Calculated properties

| compound | symmetry | method | result |
|---|---|---|---|
| cubic CaLaNa3Se4 | P-43m, cubic | PBEsol | CBM effective mass 0.47 mₑ |
| trigonal CHfNZr | P3m1, trigonal | PBE | computed band-gap energy 0.00 eV |